With LAK on r2SCAN geometries, we obtain for an O atom (bonded to 2 Ga and 1 Zn; 3.00 Å from the defect) at interstitial H (charge -1; as H on metal; nearest metals Ga at 1.6 Å, Ga at 2.5 Å, In at 2.7 Å, Ga at 3.2 Å and Ga at 3.8 Å) in low-density amorphous structure of InGaZnO4 at 5.24 grams per cubic centimetre (remark: such values missed their lab check; a learned potential made the glass; usually not the lowest form at this charge) a C_Q(¹⁷O) of 4.93 MHz.
With r²SCAN, we obtain for an O atom (bonded to 2 In, 1 Ga and 1 Zn; 3.39 Å from the defect) at an O vacancy holding one H (charge -1; as H on metal; the missing O was bonded to 2 In and 2 Zn; nearest metals Zn at 1.6 Å, In at 1.9 Å, Zn at 2.3 Å, In at 2.8 Å and Zn at 3.5 Å) in In-Ga-Zn oxide (amorphous, 1:1:2 metal atomic ratio) (remark: not checked against measurements; a learned potential made the glass; metals trap two of the electrons, and in HSE06 such forms are almost never as stable as charge +1; without the cell's charged background, about 0.2 eV higher per unit of positive charge; with the core hole its sign may differ) an initial-state O 1s binding energy relative to the average for oxygen in the defect-free film of 0.14 eV and a defect-induced initial-state shift in the O 1s binding energy of the same atom of -0.40 eV.
Calculations on gaseous TaCl3I⁻ (triplet, anion of: trichloroiodotantalum) with PBE0-D3(BJ)//ωB97X-D3(BJ) (remark: the singlet is spin-contaminated, so the true gap is probably about twice this) yield an Eel(S = 0) − Eel(S = 1) of 0.28 eV.
With r2SCAN-D4/SMD//B3LYP-D4 with no outer waters, we obtain for the aqueous equilibrium [NbO(OH)4(H2O)]⁻ + H3PO4 ⇌ [NbO(HPO4)(OH)2(H2O)]⁻ + 2 H2O (ligand, in any protonation state: phosphate) (remark: not checked against measurements, and ωB97M-V/SMD's mean absolute error on binding constants is 8.1 log units) a log_10 K (25 °C) of 13.7.
Calculations on gaseous Ag(PMe3)⁻ (singlet, in loosely held pieces, anion of: (trimethylphosphine)silver) with ωB97X-D3(BJ) yield a net Hirshfeld charge on the Ag atom of -0.82 e.
Calculations on the aqueous oxidation of the Si-Si bond of Si(SiH3)(NH2)(OH)-SiH3 (a cluster model of silicon with nitrogen) by H2O2 (reactants plus 3 explicit H2O, etchant conc. 1 M, multistep oxidative route) with ωB97M-V/SMD//B3LYP-D4 (remark: this method missed its lab check) yield an electronic energy of the entrance-channel complex relative to the separated-reactant asymptote of -31.7 kJ/mol, an electronic energy change from the isolated reactants to the first TS (silicon–oxygen bond formation and 4 hydrogen transfers) of 10.2 kJ/mol, an electronic energy change on forming the intermediate adduct from the isolated reactants of -76.8 kJ/mol, an electronic energy of the second transition state relative to the separated reactants (Si-O forms, Si-Si breaks, O-O breaks and H transfer) of -12.8 kJ/mol and a ΔE_elec of the product complex vs. separated reactants of -615.1 kJ/mol.
With GGA-PBEsol, we obtain for the band of the rock of CH3 bonded to N (the 3rd highest in wavenumber of 3 such; 2 modes per cell) at the reacting site after the step O-H* + Mo(NtBu)2(NMe2)2 → O-Mo(NtBu)2(NMe2)* + HNMe2 on hydroxylated α-cristobalite SiO2(101) (single silanols, 4.9 OH/nm²) (slab model with a cell area of 1.6 nm²) (remark: not checked against measurements; the product may have lower forms) an absolute IR intensity A per cell (E-field perpendicular to the surface) of 0.9 km/mol.
With r2SCAN ΔSCF on r2SCAN+rVV10 geometries, we obtain for a C atom (bonded to 3 H and C; one of 2 alike) of intact adsorbed acetylacetone (enol) on bare Al(111) (coverage 0.91 per nm²) (remark: not checked against measurements) an initial-state part of the C 1s shift (relative to C bonded to 3 H and C in gaseous Hacac, 1.50 Å from its heavy neighbour, after adding the adsorbate-free surface's work function) of 0.23 eV.